DFT results

| Formula | Space group | Case | Method | Remark | Result |
|---|---|---|---|---|---|
| bare Ru(0001) | - | band of the skeletal bend at CH bonded to two C and N (mixed with the rock of CH3 bonded to C; the 2nd highest in wavenumber of 3 such; one mode per cell) at the reacting site after the step SiH3(NiPr2) → SiH3* + NiPr2*, 1.0 nm² cell | rev-vdW-DF2 | such values missed their lab check in r2SCAN+rVV10; the product may have lower forms | harmonic wavenumber 356 cm-1 |
| amorphous SiO2 with 4.1 Si-CH3 per nm² | - | band of the rock of CH3 bonded to Si (mixed with the motion of the slab's own bonds; the higher in wavenumber of 2 such; 10 modes per cell), 1.5 nm² cell | r2SCAN+rVV10 | such values missed their lab check in r2SCAN+rVV10; one small patch, and a learned potential made the glass; less sure, as it couples to atoms that were held | harmonic wavenumber (intensity-weighted mean) 816 cm-1; harmonic wavenumber with D in place of H 705 cm-1 |
| zinc-blende CdTe | F-43m | As on Te's site next to P on Te's site, charge +1, Cs symmetry, local vibrational mode: the 2nd highest of 4 | r2SCAN | - | harmonic wavenumber 285 cm-1; harmonic wavenumber (64-site cell, one k-point) 288 cm-1 |
| 4H-SiC | P63mc | C on Si's site next to vanadium (V, which isn't a vacancy) on Si's site, 4H polytype, charge +1, Cs symmetry, local vibrational mode: the 6th highest of 6 found about its light atoms, mainly a stretch of C-C, in a phonon gap | r2SCAN | its lab check passed, but had no case like this; the defect has a further local mode, which wasn't calculated | harmonic wavenumber 653 cm-1; harmonic wavenumber (¹³C in place of ¹²C at the defect's C) 646 cm-1; harmonic wavenumber (¹³C in place of ¹²C at a C 1.67 Å from the defect's C) 644 cm-1 |
| monoclinic ZrO2 | P21/c | C on O's site next to Ge on Zr's site, charge +4, at a 3-fold site of O, C1 symmetry, local vibrational mode: the 2nd highest of 3, mainly a stretch of O-C | PBEsol at r2SCAN's lattice | its lab check passed, but had no case like this | harmonic wavenumber 1395 cm-1 |
| a-InGaZnO4 surface at a coverage of 6.9 OH/nm² | - | band of the bend of OH bonded to two Zn (mixed with the bend of OH bonded to Ga and In; the lower in wavenumber of 2 such; one mode per cell) at the reacting site after the step O-H* + AlMe3 → O-AlMe2* + CH4, 1.2 nm² cell | rev-vdW-DF2 | such values missed their lab check in r2SCAN+rVV10; one small patch, and a learned potential made the glass; the product may have lower forms | harmonic wavenumber 808 cm-1 |
| hydroxylated (-111)-oriented monoclinic HfO2 surface with 2.3 × 10¹⁴ terminal and 2.3 × 10¹⁴ bridging OH per cm² | - | band of the O-H stretch of hydrogen-bonded OH bonded to two Hf (2 modes per cell) at the reacting site before the step O-H* + SiH3(NSi2H6) → O-SiH3* + disilazane, 1.3 nm² cell | rev-vdW-DF2 | such values missed their lab check in r2SCAN+rVV10 | harmonic wavenumber (intensity-weighted mean) 2947 cm-1 |
| molybdenite (molybdenum disulphide) | P63/mmc | Se dopant on a S site neighboring H in an interstitial position, 2H polytype, at the measured lattice, charge -1, Cs symmetry, local vibrational mode: the highest of 3, mainly a stretch of S-H | HSE06 | rough, as the stretch pulls hard on its neighbours | harmonic wavenumber 1949 cm-1 |
| cubic yttria | Ia-3 | Zr dopant on an Y site neighboring H in an interstitial position, charge 0, C1 symmetry, local vibrational mode: the highest of 3 | HSE06 at r2SCAN's lattice | - | harmonic wavenumber 1167 cm-1 |
| β-Si3N4(0001) covered with NH2 (6.0 nm⁻²) and NH (6.0 nm⁻²) | - | band of the antisymmetric N-H stretch of NH2 bonded to Si (one mode per cell) at the reacting site before the step N-H* + N-Hf(NH2)3* → (N)2Hf(NH2)2* + NH3 (earlier: HfCl4 binds at N-H and loses Cl as HCl, then NH3 replaces the grafted group's Cl with NH2, releasing HCl (three times)), 1.5 nm² cell | r2SCAN+rVV10 | such values missed their lab check in r2SCAN+rVV10 | harmonic wavenumber 3571 cm-1; anharmonic wavenumber (Morse estimate) 3413 cm-1; harmonic wavenumber with D in place of H 2630 cm-1 |
| H-terminated Si(100)-(2×1) (one H per dimer atom) | - | band of the bend of CH bonded to two C and Ru (the 5th highest in wavenumber of 5 such; one mode per cell) at the reacting site after the step Si-H* + Ru(EtCp)(dmpd) → Si-Ru(EtCp)* + Hdmpd (dmpd = 2,4-dimethylpentadienyl), 1.2 nm² cell | r2SCAN+rVV10 | the product may have lower forms | harmonic wavenumber 801 cm-1; harmonic wavenumber with D in place of H 620 cm-1 |
| rhombohedral LAO | - | H in an interstitial position neighboring H in an interstitial position, charge 0, Ci symmetry, local vibrational mode: the 2nd highest of 5, a hindered rotation of H2, far from harmonic | PBEsol at r2SCAN's lattice | - | harmonic wavenumber 1732 cm-1 |
| hydroxyl-covered (0001) face of alpha-Al2O3 with 15.3 bridged OH groups/nm² | - | band of the antisymmetric C-H stretch of CH3 bonded to C (mixed with the antisymmetric C-H stretch of CH2 bonded to C and Zn; 2 modes per cell) at the reacting site after the step O-SiMe3* + ZnEt2 → O-ZnEt* + SiMe3Et (earlier: SiMe3(NMe2) binds at O-H and loses NMe2 as HNMe2), 1.4 nm² cell | PBEsol | such values missed their lab check in r2SCAN+rVV10; another conformer than in r2SCAN+rVV10; the product may have lower forms | harmonic wavenumber (intensity-weighted mean) 2977 cm-1 |
| bare (111)-oriented Ir | - | band of the rock of NH2 bonded to two Ir (2 modes per cell) at the reacting site after the step N2H4 → NH2* + NH2* (N2H4 dissociates at its N-N bond), 1.0 nm² cell | PBEsol | such values missed their lab check in r2SCAN+rVV10; the product may have lower forms | harmonic wavenumber (intensity-weighted mean) 707 cm-1 |
| 2H-tungsten diselenide | P63/mmc | N dopant on a Se site neighboring a N dopant on a Se site, 2H polytype, at the measured lattice, charge 0, Cs symmetry, local vibrational mode: the 3rd highest of 8, shared by the defect's N and N | HSE06 | - | harmonic wavenumber 598 cm-1 |
| bare (110)-oriented W | - | band of the antisymmetric W-O stretch of O bonded to three W (2 modes per cell) at the reacting site after the step MoO2Cl2 → MoOCl2* + O*, 1.1 nm² cell | rev-vdW-DF2 | such values missed their lab check in r2SCAN+rVV10; the product may have lower forms | harmonic wavenumber (intensity-weighted mean) 372 cm-1 |
| zinc blende ZnS | - | N dopant on a S site, charge -1, Td symmetry, local vibrational mode: the highest of 2, 3-fold degenerate | PBEsol at r2SCAN's lattice | - | harmonic wavenumber (64-site cell, one k-point) 548 cm-1 |
| TiN(111) with a full layer of NH in place of the next N layer | - | band of the antisymmetric Ti-N stretch of NH bonded to three Ti (mixed with the Ti-N stretch of NH bonded to three Ti; 19 modes per cell), 0.9 nm² cell | PBEsol | such values missed their lab check in r2SCAN+rVV10; an idealized termination; less sure, as it couples to atoms that were held | harmonic wavenumber (intensity-weighted mean) 419 cm-1 |
| bare (111)-oriented Cu | - | band of the bend of CH bonded to two C and Cu (the 5th highest in wavenumber of 8 such; one mode per cell) at the reacting site after the step RuCp2 → Ru(C5H5)* + C5H5*, 0.9 nm² cell | r2SCAN+rVV10 | such values missed their lab check in r2SCAN+rVV10; the product may have lower forms | harmonic wavenumber 849 cm-1 |